With DFT (r2SCAN), we obtain for a Zn atom (neighbours O at 1.88, 1.89 and 1.90 Å; nearest metal Zn at 2.74 Å; 2.22 Å from the defect) at an O vacancy (charge +2; the missing O was bonded to 1 In and 3 Zn; nearest metals Zn at 2.2 Å, Zn at 2.2 Å, In at 2.6 Å, Zn at 2.6 Å and Zn at 3.5 Å) in non-crystalline In-Zn oxide of metal composition In:Zn = 1:3 (remark: such values missed their lab check; a learned potential made the glass) a ⁶⁷Zn NQCC (C_Q) of 54.0 MHz and a quadrupole asymmetry parameter η of 0.11.
With DFT (r2SCAN), we obtain for a Zn atom (bonded to 5 O at 1.95 to 2.45 Å) in non-crystalline In-Zn oxide of metal composition In:Zn = 1:2 (quenched sample no. 6, free of defects) (remark: such values missed their lab check; a learned potential made the glass) a ⁶⁷Zn NQCC (C_Q) of -22.3 MHz and a quadrupole asymmetry parameter η of 0.28.
With DFT (r2SCAN), we obtain for a Zn atom (bonded to 3 O; to 4 O without the defect; 2.11 Å from the defect) at an O vacancy (charge 0; the missing O was bonded to 1 In and 3 Zn; nearest metals Zn at 1.3 Å, Zn at 1.5 Å, Zn at 2.1 Å, In at 2.6 Å and In at 3.4 Å) in non-crystalline In-Zn oxide of metal composition In:Zn = 1:5 (remark: such values missed their lab check; a learned potential made the glass; includes a lasting rearrangement of the glass) a ⁶⁷Zn NQCC (C_Q) of 34.8 MHz and a quadrupole asymmetry parameter η of 0.56.
Calculations on a Zn atom (bonded to 4 O; 3.69 Å from the defect) at an O vacancy (charge 0; the missing O was bonded to 2 Ga and 1 Zn; nearest metals Ga at 1.5 Å, Ga at 1.5 Å, Zn at 2.1 Å, Zn at 3.0 Å and Zn at 3.4 Å) in non-crystalline Ga-Zn oxide of metal composition Ga:Zn = 1:5 with HSE06 on r²SCAN geometries (remark: such values missed their lab check; a learned potential made the glass) yield a ⁶⁷Zn NQCC (C_Q) of 26.5 MHz.
With LAK on r²SCAN geometries, we obtain for a Zn atom (with a share of the trapped electrons; neighbours O at 1.98 and 2.07 Å; H at 1.69 Å; nearest metal Ga at 2.58 Å; 1.67 Å from the defect) at an O vacancy with one H 2.9 Å away (charge -1; as H on metal; the missing O was bonded to 1 Ga and 3 Zn; the metals nearest to the vacant site are Zn at 1.7 Å, Ga at 1.7 Å, Zn at 1.7 Å, Zn at 2.6 Å and Zn at 2.9 Å) in amorphous In-Ga-Zn oxide (In:Ga:Zn = 1:3:6) (remark: such values missed their lab check; a learned potential made the glass; metals trap two of the electrons, and in HSE06 such forms are almost never as stable as charge +1) a ⁶⁷Zn NQCC (C_Q) of 16.6 MHz and a quadrupole asymmetry parameter η of 0.68.
With HSE06 on r²SCAN geometries, we obtain for a Zn atom (neighbours O at 1.92, 2.06 and 2.28 Å; H at 1.55 Å; nearest metal Zn at 3.26 Å; 1.55 Å from the defect) at interstitial H (charge -1; as H on metal; nearest metals Zn at 1.6 Å, Ga at 2.9 Å, Zn at 3.0 Å, Zn at 3.2 Å and Ga at 3.4 Å) in non-crystalline Ga-Zn oxide of metal composition Ga:Zn = 1:2 (remark: such values missed their lab check; a learned potential made the glass; usually not the lowest form at this charge) a ⁶⁷Zn NQCC (C_Q) of -38.7 MHz and a quadrupole asymmetry parameter η of 0.63.